V₃Pt₅ [Cmmm, No. 65] / PBEsol / mean atomic volume 14.1 Å3/atom
CsLaS2 [R-3m] / PET-OMat-S (machine-learned potential) / mean atomic volume 33.1 Å3/atom
Ba3LaZn4 [P4/mmm] / PBEsol / mean atomic volume 29.9 Å3/atom
CaCu₄SbAs [Cmmm, No. 65], under 6 GPa pressure / MACE-MPA-0 (machine-learned potential) / mean atomic volume 16.2 Å3/atom
YNiSe3 [Pnma] / PBEsol / mean atomic volume 19.4 Å3/atom
NbMo [Pm3̄m, No. 221] / PET-OMAD-S (machine-learned potential) / mean atomic volume 16.3 Å3/atom
Ge₂C₃ [R3m, No. 160], under 2 GPa pressure / PBEsol / mean atomic volume 10.8 Å3/atom
TaIrCuIn [F4̄3m, No. 216] / WC / mean atomic volume 15.8 Å3/atom